Within r2SCAN, ordered Ba0.5Sr1.5Mg in P4mm is found to have an electrons per atom (filled shells, Ba 5p) of 6.0 and a band centre from the Fermi level (filled shells, Ba 5p) of -14.43 eV.
Within r²SCAN+rVV10, Rb4RhSbCl12 in P4/mmm is found to have a distance to the next valence band of 0.11 eV.